## Ti substituting for Ru at the Σ3 (112)[1-10] symmetric tilt grain boundary in RuAl with the CsCl structure, on the most open Ru site of the GB, 1 solute/0.87 nm²
r2SCAN meta-GGA results
remark: not checked against measurements; the host has moments that may be an artifact
segregation energy from a substitutional site in bulk RuAl (negative if bound): 0.07 eV

## Ru substituting for Al at the coincidence interface of RuAl(110) with Si-terminated 3C-SiC(111), one antisite atom per 1.64 nm², matched at 13:20 surface cells, rotated by 16.1°, SiC strained by 0.8% and -1.3%
DFT (PBEsol) results
remark: not checked against measurements; an idealized interface, with no sites tried inside the SiC
segregation energy from a substitutional site in bulk RuAl (negative if bound) (most stable site): -0.86 eV